{"compound": "Pca2_1 Hf₀.₅Zr₀.₅O₂(111) ferroelectric capacitor with Rh(111) electrodes under short-circuit boundary conditions", "system": "6 cation planes thick, ordered alloy, fcc Rh strained to fit the film, abrupt single-domain model, polarization counted from cubic fluorite, with 1/2 O removed for each outermost cation at its top interface, at the bottom electrode", "method": "r²SCAN+rVV10", "remark": "this method missed its lab check; includes any change in the interface's bonding", "change in the electron barrier on polarization switching (pointing away from the electrode minus toward it) [eV]": -0.16, "effective screening length [Å]": -0.021}
{"compound": "dissociation of adsorbed Ta(CH₃O)₄(NH₃) to adsorbed Ta(CH₃O)₃(NH₃) and CH₃O on N-terminated ε-TaN(101̄1)", "method": "rev-vdW-DF2", "remark": "this method missed its lab check; the barrier may be too low, as DFT didn't follow the whole path", "activation barrier from the adsorbed reactant [eV]": 0.38}
{"compound": "SiF₃-NHSiH₃ + H₃O⁺ acid hydrolysis reaction in water (Si–N cleavage, silicon nitride cluster model)", "system": "6 further explicit waters, etchant at 1 mol/L, associative path", "method": "LC-ωPBE-D3(BJ)/SMD//B3LYP-D4", "remark": "this method missed its lab check", "Gibbs energy of the third intermediate relative to the separated reactants (adduct, 25 °C) [kJ/mol]": -7.6, "Gibbs energy of the product complex relative to the separated reactants (25 °C) [kJ/mol]": -38.3}
{"compound": "CH₃O_ad on the molybdenum (321) facet already bearing Cp ligands at a surface density of 2.4 nm⁻²", "system": "1.67 nm² cell", "method": "RPBE//rev-vdW-DF2", "remark": "the same calculation in rev-vdW-DF2 missed its lab check on clean surfaces; the layer has a lower arrangement that the search missed; the clean surface's cell may differ in width", "change in adsorption energy from the clean surface (positive if weaker) [eV]": 0.66}
{"compound": "reactant adduct in the vapor-phase protolysis step IrCl₃ + H₂O₂ → Ir(OOH)Cl₂ + HCl", "system": "triplet", "method": "ωB97M-V//ωB97X-D3(BJ)", "remark": "not checked against measurements; strong spin-orbit coupling is left out", "enthalpy at 298 K relative to the separated reactants [kJ/mol]": -111.5}
{"compound": "freestanding HfO₂ membrane with (001) faces and 6 cation layers, derived from the polar oIII polymorph (Pca2_1)", "system": "polar axis c, 1×2 cell, with 3 × (F⁻ added on the positive face and O replaced by F on the negative face) per 52 Å² cell", "method": "r²SCAN+rVV10", "remark": "not checked against measurements; includes the effect of the field from its faces' net charge; it may have no barrier to the lower form; only metastable", "excess stress per face along the cell's 5.01 Å edge (positive if tensile) [N/m]": 1.79, "excess stress per face perpendicular to the cell's 5.01 Å edge (positive if tensile) [N/m]": 0.85, "magnitude of the shear excess stress per face along the cell's 5.01 Å edge [N/m]": 1.78}
{"compound": "the gas-phase protolysis Sc(MeCp)3 + CH3OH → Sc(CH3O)(MeCp)2 + MeCpH", "system": "MeCpH: 1-methylcyclopentadiene", "method": "PW6B95-D3(BJ)//ωB97X-D3(BJ)", "remark": "the same calculation in ωB97M-V missed its lab check on activation energies", "activation enthalpy at 298 K (from separated reactants, singlet path) [kJ/mol]": -19.5}
{"compound": "TiO₂", "space_group": "I4₁/amd, no. 141", "system": "anatase structure, in tension along [110], other stresses relaxed", "method": "PBEsol", "true tensile stress (at 1% tensile strain) [GPa]": 1.69, "true tensile stress (at 2.5% tensile strain) [GPa]": 4.29, "true tensile stress (at 5% tensile strain) [GPa]": 8.70}
{"compound": "RuAl", "space_group": "Pm3̄m, no. 221", "system": "Iᵢ, I takes a site of Al and pushes that atom out, under 1 bar of I2, if no compound forms", "method": "RPBE on rescaled r²SCAN geometries", "remark": "not checked against measurements; the lowest interstitial has a host atom off its site, which may take a high barrier to reach; the small cell strains the interstitial, raising its energy", "log10 of the solubility in I atoms per host atom (100 °C)": -116.9, "log10 of the solubility in I atoms per host atom (400 °C)": -66.7, "log10 of the solubility in I atoms per host atom (800 °C)": -43.4}
{"compound": "P diffusion along the coincidence interface of Cu(111) with β-Si₃N₄(0001)", "system": "matched at 9:1 surface cells, rotated by 0°, Si3N4 strained by -0.3% and -0.3%", "method": "PBEsol", "remark": "the same calculation in r2SCAN missed its lab check; an idealized interface", "segregation energy from its most stable site in bulk Cu (negative if bound) [eV]": -0.47}
{"compound": "wurtzite AlN", "system": "Hf_Al–V_Al center, charge 0, spin 1, about Cs symmetry, nucleus: N with 4 Al at 1.89 to 1.90 Å, 2.9 Å from the atom with the most spin, mean of 2 alike", "method": "PBEsol on HSE06 geometries", "isotropic ¹⁴N hyperfine coupling a [MHz]": 1.48, "axial ¹⁴N hyperfine coupling b (A∥ = a + 2b) [MHz]": 1.40, "quadrupole coupling eQVzz/h of ¹⁴N [MHz]": 0.11, "net spin on the atom (in its Voronoi cell) [electrons]": 0.051}
{"compound": "dissociation of adsorbed CH₃N into adsorbed CH₃ and N on the Si/Ti-terminated Ti₅Si₃(0001) surface", "method": "rev-vdW-DF2", "remark": "not checked against measurements; the program warned about an electronic state; an adsorbed atom has sunk below the surface", "reaction energy (each species adsorbed separately) [eV]": -2.90}
{"compound": "vacant As site near the boundary between HfO₂ and GaAs(110)", "system": "5.0 Å into the GaAs from interface 1, the upper (110) face of GaAs against HfO2, at a site bonded to 4 Ga", "method": "r2SCAN", "remark": "one site in one model; the defect moves or rebonds away from this site; the same calculation in HSE06 missed its lab check", "transition level above valence band of GaAs (-1/-3) [eV]": 0.65}
{"compound": "In-Ga-O in the amorphous phase (In:Ga at. ratio 1:2)", "system": "O atom (bonded to 2 In and 1 Ga; 3.18 Å from the defect) at interstitial H (charge +1; as a hydroxyl; nearest metals Ga at 2.4 Å, Ga at 2.5 Å, In at 2.6 Å, Ga at 2.9 Å and In at 3.3 Å)", "method": "r2SCAN", "remark": "not checked against measurements; a learned potential made the glass; includes a lasting rearrangement of the glass; without the cell's charged background, about 0.2 eV higher per unit of positive charge; with the core hole its sign may differ", "initial-state O 1s binding-energy shift (relative to its element's mean in the defect-free film) [eV]": -0.34, "initial-state O 1s binding-energy shift (relative to the same atom without the defect) [eV]": -0.18}
{"compound": "initially bare monoclinic WO3(001), after replacing 1.8 O per nm² by S", "system": "reaction O(surface) + 1/2 S2(g) → S(surface) + 1/2 O2(g), 1.08 nm² cell", "method": "rev-vdW-DF2//r²SCAN+rVV10", "remark": "not checked against measurements", "mean reaction energy (from zero up to this coverage) [eV]": 1.74}
{"compound": "Si(100)-2×1 fully covered by Cl-Si-Si-Cl dimers", "system": "one impact of a neutral 25 eV Kr atom, incident along the normal, aimed at a point 0.1 Å from the highest Si atom, on a line that passes 0.75 Å from Cl 1.9 Å above the top and 0.10 Å from Si at the top, slab at 0 K", "method": "PBEsol on r²SCAN geometries", "remark": "not checked against measurements; one trajectory, not a mean", "lasting energy change (of the relaxed slab and whatever left it, at rest, over the untouched slab and the free projectile) [eV]": 4.32}
{"compound": "single indium vacancy near the interface of fully strained In₀.₅Ga₀.₅As on (001)-oriented InP", "system": "2.2 Å into the In0.5Ga0.5As from interface 1, at a site bonded to 4 As", "method": "HSE06", "remark": "one site in one model; one charge is only metastable; a nearby site is lower; a lower state of another sort isn't counted; this method missed its lab check", "transition level above valence band of In0.5Ga0.5As (-2/-3) [eV]": 0.55, "transition level below conduction band of In0.5Ga0.5As (-2/-3) [eV]": -0.04, "transition level above valence band of InP (-2/-3) [eV]": 1.01, "transition level below conduction band of InP (-2/-3) [eV]": 0.31}
{"compound": "rutile SnO2", "space_group": "P42/mnm", "system": "Ni on Sn's site, net spin 0 μB at charge 0 and 1 μB at charge -1, in a metastable form at charge -1", "method": "DD-r²SCAN", "remark": "a lower electronic state was found; such values missed their lab check", "emission width at 0 K (electron capture at charge 0) [eV]": 0.57}
{"compound": "the reaction Cu(P(CH3)3)(acac)* → Cu(P(CH3)3)* + acac* on Al-terminated θ-CuAl2(001) precovered with 10.9 Al per nm²", "system": "1.83 nm² cell, acac: acetylacetonate", "method": "harmonic transition-state theory on optB88-vdW//rev-vdW-DF2", "remark": "the same calculation in rev-vdW-DF2 missed its lab check on clean surfaces' barriers; the surface itself rearranges; the layer rearranges into a higher form than its reference, and a lower one may exist; the saddle has no imaginary mode on a rigid slab; an earlier saddle may be higher", "log10 of the backward rate constant in s⁻¹ (300 °C, per site at unit coverages)": 0.6}
{"compound": "bare (0001) surface of β-Si₃N₄ in a reconstructed form", "system": "one impact of a neutral 5 eV O atom, incident along the normal, on a line that passes 1.78 Å from N 0.8 Å below the top and 0.46 Å from Si 1.9 Å below the top, slab at 0 K, at the moment of the greatest force on the projectile", "method": "r²SCAN molecular dynamics", "remark": "the total energy wasn't well conserved; one trajectory, not a mean", "kinetic energy of the projectile [eV]": 0.22}
{"compound": "VSi₂", "space_group": "P6₂22, no. 180", "system": "Oᵢ, most stable site, O taken from O2 gas", "method": "RPBE on rescaled r²SCAN geometries", "remark": "not checked against measurements", "solution energy (without zero-point energy) [eV]": 0.57, "solution energy (with zero-point energy from r2SCAN) [eV]": 0.63}
{"compound": "(001)-oriented BaTiO₃/BaZrO₃ perovskite superlattice", "system": "3 and 1 cation planes in turn, stress-free, space group Pmc21", "method": "r²SCAN+rVV10", "remark": "not checked against measurements", "computed band gap [eV]": 2.93}
{"compound": "near-interface O vacancy with added SH, for a-SiO₂ on a-InGaZnO₄", "system": "0.8 Å into the amorphous InGaZnO4 from interface 1", "method": "HSE06", "remark": "one site in one model; the glass itself may hold the carrier; the passivant doesn't stay bonded at the defect; includes a wider rearrangement of the stack; an unsure charge correction; this method missed its lab check", "transition level above valence band of amorphous InGaZnO4 (+5/+1) [eV]": 1.90}
{"compound": "In-Zn-O in the amorphous phase (In:Zn at. ratio 5:1)", "system": "In atom (bonded to 5 O; to 6 O without the defect; 3.66 Å from the defect) at an O vacancy with one H 2.8 Å away (charge -1; as H on metal; the missing O was bonded to 2 In and 1 Zn; the metals nearest to the vacant site are In at 1.8 Å, Zn at 1.9 Å, In at 2.5 Å, Zn at 2.7 Å and In at 3.6 Å)", "method": "r2SCAN", "remark": "not checked against measurements; a learned potential made the glass; it may ionize in a larger cell; metals trap two of the electrons, and in HSE06 such forms are almost never as stable as charge +1; without the cell's charged background, about 0.2 eV higher per unit of positive charge; with the core hole its sign may differ", "initial-state In 1s binding-energy shift (relative to its element's mean in the defect-free film) [eV]": -0.06, "initial-state In 1s binding-energy shift (relative to the same atom without the defect) [eV]": -0.12}
{"compound": "Ga-Zn-O in the amorphous phase (Ga:Zn at. ratio 1:5)", "system": "Zn atom (bonded to 4 O; 2.86 Å from the defect) at an O vacancy holding two H (charge 0; as two H on metals; the missing O was bonded to 1 Ga and 3 Zn; nearest metals Ga at 1.6 Å, Zn at 2.1 Å, Zn at 2.2 Å, Zn at 3.0 Å and Zn at 3.5 Å)", "method": "r2SCAN", "remark": "not checked against measurements; a learned potential made the glass; includes a lasting rearrangement of the glass; with the core hole its sign may differ", "initial-state Zn 1s binding-energy shift (relative to its element's mean in the defect-free film) [eV]": -0.31, "initial-state Zn 1s binding-energy shift (relative to the same atom without the defect) [eV]": -0.16}
{"compound": "Zr–O bond cleavage in Zr(OH)₃-OZr(OH)₃ (a cluster model of ZrO₂) by F⁻ in aqueous solution", "system": "2 further explicit waters, etchant at 1 mol/L, a path on which the metal first binds the new group", "method": "LC-ωPBE-D3(BJ)/SMD//B3LYP-D4", "remark": "this method missed its lab check; the metal has fewer neighbors than in many solids, so may react far more easily than its film; the metal may hold too few waters; ωB97M-V's barriers on metals are below measured ones; forms with a further bridge, which can be much lower, were left out", "Gibbs energy barrier at 25 °C (largest rise from the reactants or any minimum reached first) [kJ/mol]": 52.9, "log10 of the Eyring rate per bond in s⁻¹ (25 °C, 1 mol/L of etchant)": 3.5}
{"compound": "(101) face of alpha-cristobalite SiO₂ with 2.4 O-bound trimethylsilyl groups and 2.4 OH groups per square nanometre", "system": "Si atom (in a molecule with no bond to the surface; bonded to H and 3 N) of intact adsorbed SiH(NMe2)3, coverage 0.61 per nm²", "method": "HSE06 ΔSCF on r²SCAN+rVV10 geometries", "remark": "its lab check passed, but had no case like this; one of several forms of this termination", "core-level Si 2p3/2 binding energy (from the vacuum level of the adsorbate-free surface, calibrated to one measured line) [eV]": 105.89, "core-level Si 2p3/2 binding-energy shift (relative to the substrate's own line) [eV]": -1.97}
{"compound": "one F atom on a suspended h-BN monolayer with an SW defect", "system": "the relaxed defect's two sides differ, and one is called the upper", "method": "RPBE-D3(0) on r²SCAN+rVV10 geometries", "remark": "r2SCAN+rVV10 missed the one such barrier measured; bonds of the sheet break open; the atom heals the defect; partly strain, at r2SCAN+rVV10's lattice constant", "barrier to pass through the sheet from where it lands (from above) [eV]": 3.64, "barrier to pass through the sheet from where it lands (from below) [eV]": 3.64, "energy relative to the free atom (at the transition state for passing through) [eV]": 0.46, "energy relative to ½ F2 (at the transition state for passing through) [eV]": 1.44, "energy relative to an adatom on the pristine sheet (at the transition state for passing through) [eV]": 2.25}
{"compound": "Ni2Al3", "space_group": "P-3m1", "system": "Mn on Ni's site", "method": "PBEsol on r²SCAN geometries", "remark": "not checked against measurements", "solution energy (against bulk Mn and bulk Ni) [eV]": 1.92}
{"compound": "Ru(acac)2(CO)2 adsorbed on Ru(10-15) precovered with 8.9 H per nm²", "system": "1.69 nm² cell, acac: acetylacetonate", "method": "r²SCAN+rVV10//rev-vdW-DF2", "remark": "the same calculation in rev-vdW-DF2 missed its lab check on clean surfaces; an adsorbed state may be short-lived; it binds differently on the clean surface", "change in adsorption energy from the clean surface (positive if weaker) [eV]": 1.02}
{"compound": "CHCHCHC(ads) → CHCHCH(ads) + C(ads) on Rh(100)", "method": "rev-vdW-DF2", "remark": "this method missed its lab check", "activation barrier from the adsorbed reactant [eV]": 0.69}
{"compound": "c-BN", "system": "Tiᵢ, neutral, 1e20 defects/cm³, 300 K, relaxation-time approximation", "method": "r²SCAN + T-matrix and Boltzmann transport", "remark": "this method missed its lab check", "phonon frequency (below which 50% of the heat is carried) [THz]": 4.8, "phonon mean free path (below which 50% of the heat is carried) [nm]": 570}